Calculated properties

[r2SCAN] FeAgZn6 [P4/mmm]: nearest neighbours (Fe–Zn) = 2.64 Å, nearest neighbours (Zn–Zn) = 2.64 Å, nearest neighbours (Ag–Zn) = 2.71 Å